First-principles data

compound  theory  net spin moment [μ_B/atom]
MnP-type PdSn  PBEsol  0.00